Calculated properties

r²SCAN run on MgHgCd in P4mm, tetragonal finished: net magnetic moment = 0.00 μB per atom
GGA-PBE run on Na5SnSb4 in P4/m, tetragonal finished: net magnetic moment = 0.00 μB per atom
r2SCAN+rVV10 run on YBr3 in R-3 finished: net magnetic moment = 0.00 μB per atom
r²SCAN run on Pb2Pt3O8 in C2/m, monoclinic finished: net magnetic moment = 0.00 μB per atom
r²SCAN run on Cu2CoAlO4 in P2/m, monoclinic finished: net magnetic moment = 0.00 μB per atom
r²SCAN run on Mg3Cu2Sn3 in P3m1 finished: net magnetic moment = 0.00 μB per atom
r²SCAN run on Rb3VO(CO3)(O2)2 in Cm, monoclinic finished: net magnetic moment = 0.00 μB per atom
r²SCAN run on LiAlS2 (lithium aluminum disulfide) in Pmc21, orthorhombic finished: net magnetic moment = 0.00 μB per atom
r²SCAN run on YPt2In7 in I4/mmm, tetragonal finished: net magnetic moment = 0.00 μB per atom
r²SCAN run on Na2MgSiS4 in C2 finished: net magnetic moment = 0.00 μB per atom
r2SCAN+rVV10 run on LaTcB2 in Amm2, orthorhombic finished: net magnetic moment = 0.00 μB per atom
r²SCAN run on ThIrC2 in Amm2, orthorhombic finished: net magnetic moment = 0.00 μB per atom
r2SCAN+rVV10 run on Ca2PtZnGe2 in P-6m2, hexagonal (remark: the magnetic order is undecided) finished: net magnetic moment = 0.05 μB per atom
r2SCAN+U run on Li2Ni2TiO5 in C2/m finished: net magnetic moment = 0.00 μB per atom
r²SCAN run on Ti2Be2InC2 in R-3m, rhombohedral finished: net magnetic moment = 0.00 μB per atom
r2SCAN+rVV10 run on NaZrHO2 in P4mm, tetragonal finished: net magnetic moment = 0.00 μB per atom
r²SCAN run on Cs2S2O6 (cesium dithionate) in P63mc, hexagonal finished: net magnetic moment = 0.00 μB per atom
r2SCAN+rVV10 run on BiB3S6 in Cc finished: net magnetic moment = 0.00 μB per atom
r²SCAN run on LiCoSi in P4/nmm, tetragonal finished: net magnetic moment = 0.00 μB per atom
r2SCAN+rVV10 run on Ba2NiTiO6 in P-3m1, trigonal finished: net magnetic moment = 0.00 μB per atom
r²SCAN run on Ca2LuAsO6 in R-3, rhombohedral finished: net magnetic moment = 0.00 μB per atom
HSE run on Li3BiF6 in Fm-3m, cubic finished: net magnetic moment = 0.00 μB per atom
r²SCAN run on GeB2O5 in P3221, trigonal finished: net magnetic moment = 0.00 μB per atom
r²SCAN run on CsSr2Nb3O10 in P4/mmm finished: net magnetic moment = 0.00 μB per atom
r²SCAN run on CsLiMnS2 in I-4m2, tetragonal finished: net magnetic moment = 0.00 μB per atom
r2SCAN+rVV10 run on KNbB2O6 in Cm finished: net magnetic moment = 0.00 μB per atom
r2SCAN+rVV10 run on K2NiP2 in Cmcm, orthorhombic finished: net magnetic moment = 0.00 μB per atom
HSE run on Rb2Pb2O3 in R-3m, rhombohedral finished: net magnetic moment = 0.00 μB per atom
r²SCAN run on IrSbS in Pmn21, orthorhombic finished: net magnetic moment = 0.00 μB per atom
r²SCAN run on Ba3Sr2Ge3 in Cmcm finished: net magnetic moment = 0.00 μB per atom
r2SCAN+rVV10 run on PrPd2Hg4Tl3 in Amm2, orthorhombic (remark: 4f moments left out) finished: net magnetic moment = 0.00 μB per atom
GGA-PBEsol run on CsInF4 in Amm2, orthorhombic finished: net magnetic moment = 0.00 μB per atom